r2SCAN+rVV10 run on zinc telluride (space group P42/mnm) finished: Zn 3d orbital occupancy per atom = 10, normalized first moment of the occupied Zn 3d projected density of states about the VBM = -6.89 eV, Te 5s orbital occupancy per atom = 1.9, normalized first moment of the occupied Te 5s projected density of states about the VBM = -11.12 eV, Te 5p orbital occupancy per atom = 5.1, normalized first moment of the occupied Te 5p projected density of states about the VBM = -2.37 eV
r2SCAN+rVV10 run on KLi2LaI6 (space group R3) finished: K 3p orbital occupancy per atom = 6.0, normalized first moment of the occupied K 3p projected density of states about the VBM = -12.53 eV, La 5d orbital occupancy per atom = 1.7, La 4f orbital occupancy per atom = 0.2, normalized first moment of the occupied La 4f projected density of states about the VBM = -0.69 eV, I 5p orbital occupancy per atom = 5.5
r²SCAN run on CsKPbO3 (space group Cmcm) finished: Pb 6p orbital occupancy per atom = 1.0, normalized first moment of the occupied Pb 6p projected density of states about the VBM = -2.42 eV, O 2p orbital occupancy per atom = 5.0, normalized first moment of the occupied O 2p projected density of states about the VBM = -1.10 eV
r²SCAN run on CsCu2Se2 (space group I4/mmm) finished: Cs 5p orbital occupancy per atom = 6.0, occupied Cs 5p band centre relative to EF = -9.02 eV, Cu 3d orbital occupancy per atom = 9.7, occupied Cu 3d band centre relative to EF = -2.26 eV, Se 4p orbital occupancy per atom = 5.0, occupied Se 4p band centre relative to EF = -3.09 eV
r²SCAN run on ZrPdPtAu (space group I-4m2) finished: Au 5d orbital occupancy per atom = 9.6, occupied Au 5d band centre relative to EF = -5.25 eV
r2SCAN+rVV10 run on indium(II) telluride (space group P63/mmc) finished: In 5s orbital occupancy per atom = 1.5, occupied In 5s band centre relative to EF = -4.67 eV, In 5p orbital occupancy per atom = 1.5, Te 5s orbital occupancy per atom = 1.7, occupied Te 5s band centre relative to EF = -11.59 eV, Te 5p orbital occupancy per atom = 4.2
r²SCAN run on Mg9Si5 (space group R-3c) finished: Si 3p orbital occupancy per atom = 4.2, occupied Si 3p band centre relative to EF = -2.84 eV
r²SCAN run on Y2Bi2O7 (space group P21) finished: Y 4d orbital occupancy per atom = 1.1, normalized first moment of the occupied Y 4d projected density of states about the VBM = -3.88 eV, Bi 6s orbital occupancy per atom = 1.4, normalized first moment of the occupied Bi 6s projected density of states about the VBM = -9.20 eV, Bi 6p orbital occupancy per atom = 1.2, normalized first moment of the occupied Bi 6p projected density of states about the VBM = -4.99 eV
r²SCAN run on Tl3V5O14 (space group P31m) finished: Tl 6s orbital occupancy per atom = 1.9, normalized first moment of the occupied Tl 6s projected density of states about the VBM = -2.15 eV, Tl 6p orbital occupancy per atom = 0.4, normalized first moment of the occupied Tl 6p projected density of states about the VBM = -2.92 eV, V 3d orbital occupancy per atom = 2.9, normalized first moment of the occupied V 3d projected density of states about the VBM = -3.56 eV
r2SCAN+U+rVV10 run on Cu2Mg2(PO4)2(OH)2·5H2O (space group C2/c) finished: Cu 3d orbital occupancy per atom = 9.2, normalized first moment of the occupied Cu 3d projected density of states about the VBM = -2.98 eV, H 1s orbital occupancy per atom = 0.3, normalized first moment of the occupied H 1s projected density of states about the VBM = -6.69 eV, P 3p orbital occupancy per atom = 1.1, normalized first moment of the occupied P 3p projected density of states about the VBM = -4.93 eV
r²SCAN run on La6Ag5Sn (space group Immm) finished: La 5d orbital occupancy per atom = 2.2, occupied La 5d band centre relative to EF = -1.82 eV, La 4f orbital occupancy per atom = 0.1, occupied La 4f band centre relative to EF = -1.44 eV, Ag 4d orbital occupancy per atom = 9.7, occupied Ag 4d band centre relative to EF = -5.06 eV
r2SCAN+rVV10 run on C6H7Cl2N (space group P21/c) finished: C 2p orbital occupancy per atom = 2.7, normalized first moment of the occupied C 2p projected density of states about the VBM = -4.93 eV, H 1s orbital occupancy per atom = 0.6, normalized first moment of the occupied H 1s projected density of states about the VBM = -5.71 eV, N 2p orbital occupancy per atom = 3.5, normalized first moment of the occupied N 2p projected density of states about the VBM = -6.56 eV
r²SCAN run on Y2SiO4Se (space group Pbcm) finished: Se 4p orbital occupancy per atom = 4.8, normalized first moment of the occupied Se 4p projected density of states about the VBM = -1.80 eV
r²SCAN run on Sc6SbS5 (space group C2/m) finished: S 3p orbital occupancy per atom = 4.8, occupied S 3p band centre relative to EF = -5.52 eV
r²SCAN run on Fe2Pt9Ag (space group P4/mmm) finished: Fe 3d orbital occupancy per atom = 6.4, occupied Fe 3d band centre relative to EF = -4.16 eV, Pt 5d orbital occupancy per atom = 9.0, occupied Pt 5d band centre relative to EF = -3.47 eV, Ag 4d orbital occupancy per atom = 9.8, occupied Ag 4d band centre relative to EF = -4.50 eV
r²SCAN run on Sc6ZnGa3 (space group P21/m) finished: Ga 4p orbital occupancy per atom = 2.6, occupied Ga 4p band centre relative to EF = -2.19 eV